GGA-PBEsol run on tetragonal SrRuGa (space group P4/nmm, tetragonal) (remark: without LO-TO splitting) finished: highest-frequency Γ mode without LO–TO splitting = 248 cm^-1
LDA+SOC run on orthorhombic SnSi4C (space group Imm2, orthorhombic) (remark: doubtful: it includes the strain energy of another functional's geometry) finished: heat of formation = 0.37 eV/atom